First-principles data

monoclinic LiBaBS$_3$ in P2$_1$/c, monoclinic (temp. 300 K) was studied in r²SCAN, where its phonon frequency below which 50% of the heat is carried for a grain size of 100 nm equals 37 cm⁻¹ and its phonon frequency below which 90% of the heat is carried for a grain size of 100 nm equals 101 cm⁻¹.
monoclinic Y$_2$GeTe$_4$ in C2/m, monoclinic (temp. 300 K) was studied in r2SCAN+rVV10, where its phonon frequency below which 50% of the heat is carried for a grain size of 100 nm equals 37 cm⁻¹ and its phonon frequency below which 90% of the heat is carried for a grain size of 100 nm equals 139 cm⁻¹.
Within r2SCAN+rVV10, monoclinic NdSBr in P2$_1$/c, monoclinic (temp. 300 K) is found to have a phonon frequency below which 50% of the heat is carried for a grain size of 100 nm of 65 cm⁻¹ and a phonon frequency below which 90% of the heat is carried for a grain size of 100 nm of 251 cm⁻¹.
Bi8Se9 in R-3m (at 300 K) was studied in r2SCAN+rVV10, where its phonon frequency below which 50% of the heat is carried for a grain size of 100 nm equals 37 cm⁻¹ and its phonon frequency below which 90% of the heat is carried for a grain size of 100 nm equals 102 cm⁻¹.
Within r²SCAN, orthorhombic Ca$_3$CrN$_3$ in Cmcm, orthorhombic (temp. 600 K) is found to have a phonon frequency below which 50% of the heat is carried for a grain size of 100 nm of 105 cm⁻¹ and a phonon frequency below which 90% of the heat is carried for a grain size of 100 nm of 241 cm⁻¹.
phenakite-type Li$_2$SeO$_4$ (temp. 600 K) was studied in r²SCAN, where its phonon frequency below which 50% of the heat is carried for a grain size of 100 nm equals 49 cm⁻¹ and its phonon frequency below which 90% of the heat is carried for a grain size of 100 nm equals 160 cm⁻¹.
Within r2SCAN+rVV10, triclinic ZnIn$_2$TeSe$_3$ in P1, triclinic (temp. 600 K) is found to have a phonon frequency below which 50% of the heat is carried for a grain size of 100 nm of 36 cm⁻¹ and a phonon frequency below which 90% of the heat is carried for a grain size of 100 nm of 67 cm⁻¹.
Within r2SCAN+U, monoclinic MnPO$_4$ in C2/c, monoclinic (temp. 600 K) is found to have a phonon frequency below which 50% of the heat is carried for a grain size of 100 nm of 101 cm⁻¹ and a phonon frequency below which 90% of the heat is carried for a grain size of 100 nm of 345 cm⁻¹.
Within r2SCAN+rVV10, orthorhombic DySI in Pmmn, orthorhombic (temp. 300 K) is found to have a phonon frequency below which 50% of the heat is carried for a grain size of 100 nm of 62 cm⁻¹ and a phonon frequency below which 90% of the heat is carried for a grain size of 100 nm of 238 cm⁻¹.
Within r2SCAN+rVV10, RbKHg2As2 in P-3m1 (at 300 K) is found to have a phonon frequency below which 50% of the heat is carried for a grain size of 100 nm of 43 cm⁻¹ and a phonon frequency below which 90% of the heat is carried for a grain size of 100 nm of 173 cm⁻¹.
Within r²SCAN, hexagonal Ho$_3$CuSiS$_7$ in P6$_3$, hexagonal (temp. 300 K) is found to have a phonon frequency below which 50% of the heat is carried for a grain size of 100 nm of 44 cm⁻¹ and a phonon frequency below which 90% of the heat is carried for a grain size of 100 nm of 119 cm⁻¹.
Within r²SCAN, orthorhombic CuCo$_3$Sn$_2$S$_8$ in Imm2, orthorhombic (temp. 600 K) is found to have a phonon frequency below which 50% of the heat is carried for a grain size of 100 nm of 57 cm⁻¹ and a phonon frequency below which 90% of the heat is carried for a grain size of 100 nm of 148 cm⁻¹.